tetragonal MgO6Sb2 (P42/mnm) / r2SCAN meta-GGA (remark: no self-trapped carrier was found) / electron self-trapping energy: 0.00 eV / self-trapping energy of an electron on a metal or metalloid: 0.00 eV
LiMoO2(AsO4) (Pna21) / r2SCAN meta-GGA / electron self-trapping energy: 0.57 eV / depth of the self-trapped electron's level: 1.34 eV
orthorhombic CaNb2O4 (Pbcm) / r2SCAN meta-GGA (remark: no self-trapped carrier was found) / electron self-trapping energy: 0.00 eV
PbIn2O5 (Cmcm) / r2SCAN meta-GGA (remark: no self-trapped carrier was found) / electron self-trapping energy: 0.00 eV
monoclinic AlO4Ta (C2/m) / r2SCAN meta-GGA / electron self-trapping energy: 0.38 eV / depth of the self-trapped electron's level: 1.31 eV / self-trapping energy of an electron on a metal or metalloid: 0.38 eV
beta-GaNaO2 / r2SCAN meta-GGA (remark: no self-trapped carrier was found) / electron self-trapping energy: 0.00 eV
rhombohedral Br3NaSr (R-3) / r2SCAN meta-GGA (remark: no self-trapped carrier was found) / electron self-trapping energy: 0.00 eV / self-trapping energy of an electron on a metal or metalloid: 0.00 eV
tetragonal BaMoO4 / r2SCAN meta-GGA / electron self-trapping energy: 0.88 eV / depth of the self-trapped electron's level: 1.95 eV
orthorhombic BaO6Ta2 (Pmma) / r2SCAN meta-GGA (remark: no self-trapped carrier was found) / electron self-trapping energy: 0.00 eV
layered LiNbO2 / r2SCAN meta-GGA (remark: no self-trapped carrier was found) / electron self-trapping energy: 0.00 eV / self-trapping energy of an electron on a metal or metalloid: 0.00 eV
Rb3AlO3 (C2/m) / r2SCAN meta-GGA (remark: no self-trapped carrier was found) / electron self-trapping energy: 0.00 eV
orthorhombic HfO4Sn (Cmmm) / r2SCAN meta-GGA (remark: no self-trapped carrier was found) / electron self-trapping energy: 0.00 eV / self-trapping energy of an electron on a metal or metalloid: 0.00 eV
orthorhombic K2O3Sn (Pnma) / r2SCAN meta-GGA (remark: no self-trapped carrier was found) / electron self-trapping energy: 0.00 eV
hexacelsian (Al2BaO8Si2) (P-3) / r2SCAN meta-GGA (remark: no self-trapped carrier was found) / electron self-trapping energy: 0.00 eV
orthorhombic BiO9Ta3 (Pnma) / r2SCAN meta-GGA / electron self-trapping energy: 0.02 eV / depth of the self-trapped electron's level: 0.69 eV / depth of the level of an electron self-trapped on Ta: 0.69 eV
wurtzite MgSe / r2SCAN meta-GGA (remark: no self-trapped carrier was found) / electron self-trapping energy: 0.00 eV / self-trapping energy of an electron on a metal or metalloid: 0.00 eV
monoclinic Ba3Mo2O9 (Cm) / r2SCAN meta-GGA / electron self-trapping energy: 0.57 eV / depth of the self-trapped electron's level: 1.46 eV / self-trapping energy of an electron on a metal or metalloid: 0.57 eV
orthorhombic Ca2O4Sn (Pbam) / r2SCAN meta-GGA (remark: no self-trapped carrier was found) / electron self-trapping energy: 0.00 eV
anatase O2Ti (I41/amd) / r2SCAN meta-GGA (remark: no self-trapped carrier was found) / electron self-trapping energy: 0.00 eV / self-trapping energy of an electron on a metal or metalloid: 0.00 eV
cubic Al6Cd4O12Te (I-43m) / r2SCAN meta-GGA (remark: no self-trapped carrier was found) / electron self-trapping energy: 0.00 eV
K2NiF4-type O4Sr2Ti / r2SCAN meta-GGA (remark: no self-trapped carrier was found) / electron self-trapping energy: 0.00 eV / self-trapping energy of an electron on a metal or metalloid: 0.00 eV
rhombohedral InO6SbZn2 (R3) / r2SCAN meta-GGA (remark: no self-trapped carrier was found) / electron self-trapping energy: 0.00 eV / self-trapping energy of an electron on a metal or metalloid: 0.00 eV
wolframite-type NbO4Sc (P2/c) / r2SCAN meta-GGA / electron self-trapping energy: 0.40 eV / depth of the self-trapped electron's level: 1.18 eV
monoclinic Ca2O8Sn3 (C2/m) / r2SCAN meta-GGA (remark: no self-trapped carrier was found) / electron self-trapping energy: 0.00 eV